Calculations on bis(ethylbenzene)molybdenum adsorbed on a full inhibitor layer of trimethoxy(propyl)silane (bound by Si(nPr)(OMe)3 → SiC5H13O2* + CH2O* + ½ H2; 2.0 per nm²), less one molecule per cell, on bare (110) face of molybdenum (1.54 nm² supercell) with r2SCAN+rVV10 yield a shortest distance from the molecule's C to the surface's Mo of 2.27 Å, a height of the precursor's Mo above the undisturbed layer's top heavy atom of -1.1 Å and a net Bader charge of the adsorbed molecule of -0.60 e.